compound; space group; case; method; remark; result
cubic MnWV4; No. 216; -; DFT (PBEsol); without LO-TO splitting; ω_max(Γ) 449 1/cm
Pb2Si3C4Ge; R3m; at 6 GPa; r2SCAN meta-GGA; -; "cell parameter a 3.424 Å; cell length c 43.57 Å; volumetric mass density 6.974 g/cm3; mean NN distance 2.004 Å; average distance from the Pb site to its 4 nearest neighbors 2.210 Å"